DFT results

Si2H6(ads) → SiH3SiH2(ads) + H(ads) on Ru(10-15) at a Si precoverage of 5.9 nm⁻², supercell area of 1.35 nm² by RPBE//rev-vdW-DF2 -> ETS − E(gas-phase reactant) -2.14 eV